Within GGA-PBEsol, monoclinic TaNbN2 (Pc, #7) (remark: doubtful) is found to have a mean electron mass of 0.55 electron masses.
tetragonal CdAlGaS4 (I-4, #82) ((110) biaxial strain, ε = -1%) was studied in rev-vdW-DF2, where its mean electron mass equals 0.23 electron masses.
trigonal YGaAlN3 (P3m1, #156) was studied in LDA (VWN), where its mean electron mass equals 0.38 electron masses.
cubic SrPbTi2O6 (Fm-3m, #225) was studied in RPBE, where its mean electron mass equals 0.65 electron masses.
PbSnF2Br2 (P4mm) (on the lattice of PbSnF2Cl2) was studied in LDA, where its mean electron mass equals 0.37 electron masses.
Within GGA-PBE, trigonal Sc2AlGaP4 (P3m1, #156) is found to have a mean electron mass of 1.94 electron masses.
In5GaAl2N8 (Cm) (-1.2% biaxial strain in the (001) plane) was studied in GGA-PBEsol, where its mean electron mass equals 0.10 electron masses.
orthorhombic Ge2N2O (Cmc21, #36) was studied in GGA-PBE, where its mean electron mass equals 0.31 electron masses.
Within GGA-PBEsol, K2Ca2AsSb (P4mm) is found to have a mean electron mass of 0.24 electron masses.
Cs6OBr4 (R-3c) was studied in SCAN, where its mean electron mass equals 0.39 electron masses.
Within PBEsol+D3(BJ), cubic In2Ge2O7 (at p = 6 GPa) is found to have a mean electron mass of 0.20 electron masses.
Within GLLB-SC, a freestanding sheet of LiBiBr4 (biaxial in-plane strain ε = -0.5%) is found to have a mean electron mass of 0.42 electron masses.
Within GGA-PBE, Na3CaYSe4 (P-43m) is found to have a mean electron mass of 0.38 electron masses.
monoclinic K2SnGeCl6 (Pm, #6) was studied in LDA, where its mean electron mass equals 1.16 electron masses.
monoclinic GeSi2O6 (C2, #5) ((001) biaxial strain, ε = -1%) was studied in GGA-PBE, where its mean electron mass equals 0.54 electron masses.
rhombohedral Sc2Ga2AlN5 (R-3m, #166) was studied in GGA-PBEsol, where its mean electron mass equals 0.39 electron masses.
P2O3 (Fd-3m) was studied in LDA, where its mean electron mass equals 2.92 electron masses.
In the lab, unstrained TiO2 (anatase, I41/amd) shows an electron mass of 1 m_e (single crystal). anatase (TiO2) ((100) biaxial strain, ε = -1%) was studied in r²SCAN, where its mean electron mass equals 0.61 electron masses.
rhombohedral YGa3O6 (R3, #146) ((0001) biaxial strain, ε = -2%) was studied in GGA-PBE, where its mean electron mass equals 0.29 electron masses.
Within LDA, Ge4S2SeTe (Pm) is found to have a mean electron mass of 0.23 electron masses.
Within LDA, orthorhombic SnGe2SiO8 (Cmm2, #35) is found to have a mean electron mass of 0.28 electron masses.
A-type Y2O3 (P-3m1) was studied in revPBE, where its mean electron mass equals 0.80 electron masses.
orthorhombic Na3B2Ta2NbO12 (Amm2, #38) was studied in GGA-PBEsol, where its mean electron mass equals 0.64 electron masses.
tetragonal LaCuHf2O6 (P4/mmm, #123) was studied in GGA-PBEsol, where its mean electron mass equals 0.41 electron masses.
tetragonal CdZnSe2 (P-4m2, #115) (under biaxial strain of +3% in the (001) plane, other dimensions fixed) was studied in r²SCAN, where its mean electron mass equals 0.10 electron masses.
tetragonal KMgYN2 (P-4m2, #115) (at p = 1 GPa) was studied in TPSS, where its mean electron mass equals 0.32 electron masses.
cubic perovskite AgTaO3 was studied in r²SCAN, where its mean electron mass equals 0.36 electron masses.
Within GGA-PBEsol, orthorhombic CSi2O6 (C222, #21) is found to have a mean electron mass of 0.54 electron masses.
monoclinic InAl3P2As2 (Pm, #6) was studied in MS2, where its mean electron mass equals 0.34 electron masses.
ZrWO5 (I4mm) was studied in GGA-PBEsol (remark: doubtful), where its mean electron mass equals 0.40 electron masses.
Within GLLB-SC, TiSiC2 (P3m1) (on the lattice of ZrSiC2) is found to have a mean electron mass of 0.88 electron masses.
trigonal AgCuCl2 (P3m1, #156) ((0001) biaxial strain, ε = +1.2%) was studied in LDA, where its mean electron mass equals 0.18 electron masses.